{"formula": "GaAl3As3Sb(11-20) slab", "sg": "#156", "case": "8.2 Å film", "xc": "hybrid DFT (HSE06)", "calculated E_g [eV]": 1.9}
{"formula": "Ti5Pt5Ge3Si2", "sg": "#44", "xc": "hybrid DFT (HSE06)", "calculated widest gap in the density of states around E_F [eV]": 1.658, "calculated occupied-unoccupied gap [eV]": 1.658}
{"formula": "cesium tin(IV) chloride (Cs2SnCl6)", "sg": "#164", "case": "(10-10) face, 18.7 Å film", "xc": "DFT-LDA", "ionization potential (IP) [eV]": 6.5}
{"formula": "Ag4BiSb", "sg": "F-43m", "case": "neutral Ag-on-Sb antisite, 48-atom cell", "xc": "hybrid DFT (HSE06)", "density of electronic states g(E) within roughly 0.4 eV on either side of the Fermi level [states/eV per atom]": 0.352}
{"formula": "BaWFeP2", "sg": "#119", "xc": "PET-OMat-S (machine-learned potential)", "single-crystal elastic constant C44 [GPa]": 38.45, "Poisson's ratio (Voigt–Reuss–Hill average)": 0.329, "aggregate compressional wave velocity V_P [km s⁻¹]": 4.051, "transverse elastic wave velocity in the polycrystal [km s⁻¹]": 2.046, "θ_D from elastic constants [K]": 251.4}
{"formula": "CrIr7", "sg": "#225", "case": "Cr-site Co, 1 in 4", "xc": "r2SCAN+rVV10", "density of electronic states g(E) within roughly 0.4 eV on either side of the Fermi level [states/eV per atom]": 0.798, "spin polarisation in the vicinity of the Fermi level [%]": 13.24, "highest spin moment of any atom [Bohr magnetons]": 2.465}
{"formula": "Sr2Cu4GeAs3", "sg": "#115", "case": "neutral Ge on the As site (5-fold site), 30-atom cell", "xc": "DFT (PBEsol)", "density of electronic states g(E) within roughly 0.4 eV on either side of the Fermi level [states/eV per atom]": 0.320}
{"formula": "Fe2MoMn", "sg": "#71", "xc": "PBEsol+DMFT", "largest screened d-shell local moment in the paramagnetic phase [Bohr magnetons]": 3.133, "largest instantaneous d-shell moment m_inst [Bohr magnetons]": 3.392}
{"formula": "UNi3Pt2", "sg": "#44", "xc": "DFT (PBEsol)", "calculated E_g [eV]": 0.0}
{"formula": "α-Cu3V2O8", "sg": "P-1", "case": "Sn substituting for V, 1 in 4", "xc": "r2SCAN+rVV10", "M_tot per cell [Bohr magnetons]": 5, "highest spin moment of any atom [Bohr magnetons]": 0.696}
{"formula": "PtNi3Si4", "sg": "#11", "case": "Si-site Sb (next to 6 Ni and 2 Si), 1 in 16", "xc": "DFT (PBEsol)", "energy of substitution [eV]": 1.4}
{"formula": "WPt3(100) slab", "sg": "#59", "case": "9.1 Å film", "xc": "optB88-vdW", "density of electronic states g(E) within roughly 0.2 eV on either side of the Fermi level [states/eV per atom]": 0.783}
{"formula": "Pt2Ag3", "sg": "R-3m", "xc": "DFT (PBEsol)", "volume per atom [Å^3/atom]": 16}
{"formula": "Sc5Ga2Sn", "sg": "Fmmm", "case": "Pb substituting for Sn, 1 in 4", "xc": "hybrid DFT (HSE06)", "energy of substitution [eV]": 0.4}
{"formula": "La4Pd2Ag5(001) slab", "sg": "#10", "case": "8.9 Å film", "xc": "MACE-MPA-0 (machine-learned potential)", "surface energy γ [J m⁻²]": 0.8}
{"formula": "BaCaAs2", "sg": "#187", "xc": "DFT (PBEsol)", "single-crystal elastic constant C44 [GPa]": 28.75, "Poisson's ratio (Voigt–Reuss–Hill average)": 0.261, "aggregate compressional wave velocity V_P [km s⁻¹]": 4.129, "transverse elastic wave velocity in the polycrystal [km s⁻¹]": 2.347, "θ_D from elastic constants [K]": 248.7}
{"formula": "CaLa3Se4", "sg": "#221", "case": "neutral Xe interstitial defect, 32-atom cell", "xc": "DFT (r2SCAN)", "density of electronic states g(E) within roughly 0.4 eV on either side of the Fermi level [states/eV per atom]": 0.478}
{"formula": "Hf4GeSi", "sg": "#124", "xc": "optPBE-vdW", "density of electronic states g(E) within roughly 0.4 eV on either side of the Fermi level [states/eV per atom]": 0.462}
{"formula": "Au2ZnAl2", "sg": "Pmmn", "case": "(100) surface, 10.7 Å film", "xc": "hybrid DFT (HSE06)", "calculated E_g [eV]": 0.0}
{"formula": "Ba2VO4", "sg": "I4/mmm", "xc": "r2SCAN+rVV10", "net magnetization [μ_B/atom]": 0.1}
{"formula": "LaRhAsO", "sg": "#129", "xc": "DFT (r2SCAN)", "ΔE_f [eV atom⁻¹]": -2.2}
{"formula": "2H-molybdenum ditelluride", "case": "Mo-site Lu, 1 in 8", "xc": "rVV10", "energy of substitution [eV]": -0.4}
{"formula": "Li4Cl3Br", "sg": "#221", "case": "Li-site Pb (next to 6 Cl), 1 in 32", "xc": "DFT (PBEsol)", "reflectance (589 nm) [%]": 10.24, "index of refraction n for 589 nm light": 1.935, "extinction coefficient k at 589 nm": 0.093, "index of refraction n for 193 nm light": 2.572, "extinction coefficient k at 193 nm": 0.295}
{"formula": "Ba3Cu2Si4", "sg": "C2/m", "case": "neutral Si interstitial, 27-atom cell, from the pure elements", "xc": "DFT (r2SCAN)", "ΔE_f [eV]": 1.0}